| Formula | Symmetry | System | Theory | Remark | Result |
|---|---|---|---|---|---|
| RbKSc2As2O | I4mm | - | SevenNet-l3i5 (machine-learned potential) | - | VRH shear modulus G 21.49 GPa; Young's modulus E in the Hill approximation 53.44 GPa; elastic stiffness coefficient c11 101.2 GPa; elastic stiffness coefficient c12 35.53 GPa; elastic stiffness coefficient c13 14.26 GPa; elastic stiffness coefficient c33 34.37 GPa |
| Br2 Pb3 S2 | C2/m, monoclinic | - | MACE-MPA-0 (machine-learned potential) | - | VRH shear modulus G 6.42 GPa; Young's modulus E in the Hill approximation 16.68 GPa; Poisson's ratio νH in the Hill approximation 0.300; longitudinal acoustic velocity (polycrystalline average) 1.978 km/s; aggregate shear-wave velocity VS 1.058 km/s; θD from the mean sound velocity 107.6 K |
| I1 O6 Sr1 Tl1 | P312, trigonal | - | optB88-vdW | - | VRH shear modulus G 30.74 GPa; Young's modulus E in the Hill approximation 81.37 GPa; elastic stiffness coefficient c11 150.0 GPa; elastic stiffness coefficient c12 89.97 GPa; elastic stiffness coefficient c13 46.86 GPa |
| Fe3 Mo1 Nb2 | R-3m, rhombohedral | - | SevenNet-0 (machine-learned potential) | - | VRH shear modulus G 58.26 GPa; Young's modulus E in the Hill approximation 157.3 GPa; elastic stiffness coefficient c11 264.9 GPa; elastic stiffness coefficient c12 146.0 GPa; elastic stiffness coefficient c13 127.6 GPa; elastic stiffness coefficient c33 248.3 GPa |
| Al6 As1 N2 P3 | P3m1, trigonal | - | MACE-MPA-0 (machine-learned potential) | - | VRH shear modulus G 38.66 GPa; Young's modulus E in the Hill approximation 102.8 GPa; elastic stiffness coefficient c11 138.0 GPa; elastic stiffness coefficient c12 71.08 GPa; elastic stiffness coefficient c13 73.06 GPa; elastic stiffness coefficient c33 212.0 GPa |
| Co4 Fe3 Ga1 | P4/mmm, tetragonal | - | PET-OMat-S (machine-learned potential) | - | VRH shear modulus G 84.09 GPa; Young's modulus E in the Hill approximation 218.7 GPa; elastic stiffness coefficient c11 243.1 GPa; elastic stiffness coefficient c12 148.7 GPa; elastic stiffness coefficient c13 154.3 GPa; elastic stiffness coefficient c33 243.0 GPa |
| Al1 Zn2 | Immm, orthorhombic | - | PET-MAD-S 1.6 (machine-learned potential) | - | VRH shear modulus G 25.84 GPa; Young's modulus E in the Hill approximation 68.79 GPa; Poisson's ratio νH in the Hill approximation 0.331; longitudinal acoustic velocity (polycrystalline average) 4.192 km/s; aggregate shear-wave velocity VS 2.106 km/s; θD from the mean sound velocity 285.2 K |
| C26H8I2F14N2O4 | P-1, triclinic | - | r2SCAN+D3(BJ) | - | VRH shear modulus G 4.19 GPa; Young's modulus E in the Hill approximation 11.14 GPa; Poisson's ratio νH in the Hill approximation 0.330 |
| Au3 Ba2 Se2 Te2 | I4/mmm, tetragonal | - | PET-OMAD-S (machine-learned potential) | - | VRH shear modulus G 11.15 GPa; Young's modulus E in the Hill approximation 30.06 GPa; elastic stiffness coefficient c11 108.1 GPa; elastic stiffness coefficient c12 32.89 GPa; elastic stiffness coefficient c13 3.16 GPa; elastic stiffness coefficient c33 43.08 GPa |
| Cr1 Li2 O4 Pb1 | I-42m, tetragonal | - | r2SCAN | doubtful: the cell is unstable against strain in DFT | VRH shear modulus G 12.34 GPa; Young's modulus E in the Hill approximation 35.40 GPa; elastic stiffness coefficient c11 165.1 GPa; elastic stiffness coefficient c12 67.56 GPa; elastic stiffness coefficient c13 67.24 GPa; elastic stiffness coefficient c33 102.2 GPa |
| Au3 In4 | C2/m, monoclinic | - | SevenNet-0 (machine-learned potential) | - | VRH shear modulus G 8.27 GPa; Young's modulus E in the Hill approximation 23.63 GPa; Poisson's ratio νH in the Hill approximation 0.429; longitudinal acoustic velocity (polycrystalline average) 2.535 km/s; aggregate shear-wave velocity VS 0.895 km/s; θD from the mean sound velocity 104.8 K |
| ordered InP0.25As0.75 | Amm2, orthorhombic | - | PET-OMAD-S+D3(BJ) (machine-learned potential) | - | VRH shear modulus G 26.38 GPa; Young's modulus E in the Hill approximation 69.28 GPa; Poisson's ratio νH in the Hill approximation 0.313; Vickers hardness (empirical model) 3.984 GPa; longitudinal acoustic velocity (polycrystalline average) 4.173 km/s; aggregate shear-wave velocity VS 2.177 km/s |
| Mn6Bi2P | P-62m | - | MACE-MPA-0 (machine-learned potential) | - | VRH shear modulus G 45.83 GPa; Young's modulus E in the Hill approximation 114.7 GPa; elastic stiffness coefficient c11 163.9 GPa; elastic stiffness coefficient c12 62.90 GPa; elastic stiffness coefficient c13 51.92 GPa; elastic stiffness coefficient c33 79.96 GPa |
| Zr2CoSi3 | P63/mmc | - | SevenNet-0 (machine-learned potential) | - | VRH shear modulus G 69.34 GPa; Young's modulus E in the Hill approximation 183.4 GPa; elastic stiffness coefficient c11 264.9 GPa; elastic stiffness coefficient c12 133.9 GPa; elastic stiffness coefficient c13 113.3 GPa; elastic stiffness coefficient c33 299.0 GPa |
| FeIr2Ga | Fm-3m | at 6 GPa | r2SCAN | doubtful | VRH shear modulus G 87.96 GPa; Young's modulus E in the Hill approximation 238.9 GPa; elastic stiffness coefficient c11 338.4 GPa; Poisson's ratio νH in the Hill approximation 0.358; longitudinal acoustic velocity (polycrystalline average) 5.021 km/s; aggregate shear-wave velocity VS 2.360 km/s |
| Co9 Cr1 Sc2 | P4/mmm, tetragonal | - | PET-OMat-S (machine-learned potential) | - | VRH shear modulus G 58.40 GPa; Young's modulus E in the Hill approximation 151.5 GPa; elastic stiffness coefficient c11 171.4 GPa; elastic stiffness coefficient c12 119.5 GPa; elastic stiffness coefficient c13 98.41 GPa; elastic stiffness coefficient c33 152.6 GPa |
| Mg4Ga2N | I41/amd | - | PET-MAD-S 1.6 (machine-learned potential) | - | VRH shear modulus G 52.91 GPa; Young's modulus E in the Hill approximation 126.5 GPa; elastic stiffness coefficient c11 138.4 GPa; elastic stiffness coefficient c12 32.10 GPa; elastic stiffness coefficient c13 41.95 GPa; elastic stiffness coefficient c33 114.7 GPa |
| Mn3Cu11 | C2/m | - | SevenNet-l3i5 (machine-learned potential) | - | VRH shear modulus G 38.42 GPa; Young's modulus E in the Hill approximation 103.2 GPa; Poisson's ratio νH in the Hill approximation 0.344; longitudinal acoustic velocity (polycrystalline average) 4.395 km/s; aggregate shear-wave velocity VS 2.146 km/s; θD from the mean sound velocity 311.1 K |
| ordered Cd0.25Zn0.75S0.75Se0.25 | Cm, monoclinic | using the MgZn3S3Se cell parameters | PBEsol | - | VRH shear modulus G 25.63 GPa; Young's modulus E in the Hill approximation 69.23 GPa; Poisson's ratio νH in the Hill approximation 0.350; longitudinal acoustic velocity (polycrystalline average) 4.804 km/s; aggregate shear-wave velocity VS 2.306 km/s |
| In1 N1 Nd2 O3 | I4mm, tetragonal | - | MACE-MPA-0 (machine-learned potential) | - | VRH shear modulus G 49.01 GPa; Young's modulus E in the Hill approximation 127.6 GPa; elastic stiffness coefficient c11 192.5 GPa; elastic stiffness coefficient c12 81.66 GPa; elastic stiffness coefficient c13 84.76 GPa; elastic stiffness coefficient c33 114.0 GPa |
| Li6 Sr1 Zn4 | P-6m2, hexagonal | - | MACE-MPA-0 (machine-learned potential) | - | VRH shear modulus G 11.95 GPa; Young's modulus E in the Hill approximation 30.62 GPa; elastic stiffness coefficient c11 36.88 GPa; elastic stiffness coefficient c12 16.76 GPa; elastic stiffness coefficient c13 15.80 GPa; elastic stiffness coefficient c33 39.73 GPa |
| Co1 Fe2 Ni1 | P4/mmm, tetragonal | using the Fe2NiPt cell parameters | EAM (force field) | - | VRH shear modulus G 39.45 GPa; Young's modulus E in the Hill approximation 107.0 GPa; elastic stiffness coefficient c11 137.2 GPa; elastic stiffness coefficient c12 122.5 GPa; elastic stiffness coefficient c13 109.4 GPa; elastic stiffness coefficient c33 155.3 GPa |
| Mo5 Zr1 | Cmmm, orthorhombic | - | PET-OMat-S (machine-learned potential) | - | VRH shear modulus G 83.20 GPa; Young's modulus E in the Hill approximation 220.5 GPa; Poisson's ratio νH in the Hill approximation 0.325; longitudinal acoustic velocity (polycrystalline average) 5.811 km/s; aggregate shear-wave velocity VS 2.957 km/s; θD from the mean sound velocity 386.7 K |
| Cu3 S1 Se3 V1 | R3m, rhombohedral | - | PET-OMat-S+D3(BJ) (machine-learned potential) | - | VRH shear modulus G 23.80 GPa; Young's modulus E in the Hill approximation 60.62 GPa; elastic stiffness coefficient c11 77.80 GPa; elastic stiffness coefficient c12 29.13 GPa; elastic stiffness coefficient c13 30.71 GPa; elastic stiffness coefficient c33 65.76 GPa |
| Cu9 Mn2 Sb1 | P4/mmm, tetragonal | - | SevenNet-0 (machine-learned potential) | - | VRH shear modulus G 26.57 GPa; Young's modulus E in the Hill approximation 73.16 GPa; elastic stiffness coefficient c11 122.4 GPa; elastic stiffness coefficient c12 82.52 GPa; elastic stiffness coefficient c13 90.12 GPa; elastic stiffness coefficient c33 122.2 GPa |
| Ge1 Pt1 Sm1 | Cmcm, orthorhombic | - | PET-OMat-S (machine-learned potential) | - | VRH shear modulus G 37.96 GPa; Young's modulus E in the Hill approximation 100.8 GPa; highest phonon frequency at q = 0 for the cell used in the calculation 216.2 cm^-1; Poisson's ratio νH in the Hill approximation 0.328; longitudinal acoustic velocity (polycrystalline average) 3.673 km/s; aggregate shear-wave velocity VS 1.858 km/s |
| Gd1 O1 Si1 | C2/m, monoclinic | - | SevenNet-0 (machine-learned potential) | - | VRH shear modulus G 28.93 GPa; Young's modulus E in the Hill approximation 76.92 GPa; Poisson's ratio νH in the Hill approximation 0.330; longitudinal acoustic velocity (polycrystalline average) 4.244 km/s; aggregate shear-wave velocity VS 2.140 km/s; θD from the mean sound velocity 274.4 K |
| Hf1 Pt2 S1 Se5 | Cm, monoclinic | - | PET-OMAD-S+D3(BJ) (machine-learned potential) | doubtful: it relaxed to a cell whose proportions differ from the given one's by over 8% | VRH shear modulus G 27.62 GPa; Young's modulus E in the Hill approximation 71.06 GPa; Poisson's ratio νH in the Hill approximation 0.286 |
| Ag1 Al2 Li1 Se4 | I-4, tetragonal | using the LiAgGa2Se4 cell parameters | MACE-MPA-0 (machine-learned potential) | - | VRH shear modulus G 17.52 GPa; Young's modulus E in the Hill approximation 45.67 GPa; elastic stiffness coefficient c11 54.38 GPa; elastic stiffness coefficient c12 28.46 GPa; elastic stiffness coefficient c13 32.49 GPa; elastic stiffness coefficient c33 52.44 GPa |
| C1 Ga1 Mo2 | R3m, rhombohedral | - | PET-OMAD-S (machine-learned potential) | - | VRH shear modulus G 86.39 GPa; Young's modulus E in the Hill approximation 223.3 GPa; elastic stiffness coefficient c11 257.1 GPa; elastic stiffness coefficient c12 94.41 GPa; elastic stiffness coefficient c13 164.1 GPa; elastic stiffness coefficient c33 294.0 GPa |
| Ni1 Si1 V1 | P-62m, hexagonal | - | SevenNet-l3i5 (machine-learned potential) | not the ground state | VRH shear modulus G 69.50 GPa; Young's modulus E in the Hill approximation 187.8 GPa; relative total energy (Pnma phase taken as zero) 30.86 meV/atom; Poisson's ratio νH in the Hill approximation 0.351; longitudinal acoustic velocity (polycrystalline average) 6.959 km/s; aggregate shear-wave velocity VS 3.336 km/s |
| Ir1 Rb4 S4 | C2/m, monoclinic | using the Cs4IrS4 cell parameters | r2SCAN | - | VRH shear modulus G 5.65 GPa; Young's modulus E in the Hill approximation 14.26 GPa; maximum local spin moment 1.414 Bohr magnetons; Poisson's ratio νH in the Hill approximation 0.261; longitudinal acoustic velocity (polycrystalline average) 2.270 km/s; aggregate shear-wave velocity VS 1.290 km/s |